Calculated properties

F₆Rb₂Ti [No. 164] / r²SCAN / crystal density 3.853 g/cm³ / average nearest-neighbour interatomic distance 2.115 Å / a-axis length 5.907 Å / c lattice constant 4.746 Å / ⟨d⟩ from the Rb site to its 12 NNs 2.994 Å; vs measured: density 3.6 g/cm³
Nb₂O₈TiV [No. 47] / GGA-PBE / crystal density 5.074 g/cm³ / average nearest-neighbour interatomic distance 2.001 Å / a-axis length 3.000 Å / unit cell dimension b 6.649 Å / c lattice constant 6.768 Å / ⟨d⟩ from the Nb site to its 6 NNs 2.024 Å